{"formula": "Ca5Au4", "sg": "P21/c", "case": "(001) surface", "xc": "r2SCAN", "workfunction [eV]": 2.81}
{"formula": "Co5Ni4", "sg": "I4/mmm, No. 139", "case": "(411) facet", "xc": "r2SCAN", "workfunction [eV]": 4.65}
{"formula": "MoNiP", "sg": "P-62m, No. 189", "case": "(20-21) facet, non-spin-polarized", "xc": "r2SCAN", "workfunction [eV]": 4.46}
{"formula": "WCr2", "sg": "I4/mmm, No. 139", "case": "(100) facet, non-spin-polarized", "xc": "r2SCAN", "workfunction [eV]": 4.44}